{"compound": "Pd₅B₂", "space_group": "C2/c", "method": "r²SCAN", "highest phonon energy [meV]": 68}
{"compound": "Ba2AlRuO6", "space_group": "R-3m", "method": "r²SCAN", "vibrational free energy (50 K) [meV/atom]": 62, "vibrational free energy (100 K) [meV/atom]": 60, "vibrational free energy (200 K) [meV/atom]": 50, "vibrational free energy (298 K) [meV/atom]": 32, "vibrational free energy (600 K) [meV/atom]": -59, "vibrational free energy (1000 K) [meV/atom]": -236}
{"compound": "MoZrP", "space_group": "P-62m", "method": "r²SCAN", "rms displacement along one axis at 298 K (Zr) [Å]": 0.058, "rms displacement along one axis at 298 K (Mo) [Å]": 0.052, "rms displacement along one axis at 298 K (P) [Å]": 0.060}
{"compound": "InSbO₄", "space_group": "P2₁/c", "method": "r²SCAN", "highest polar longitudinal frequency [cm-1]": 758}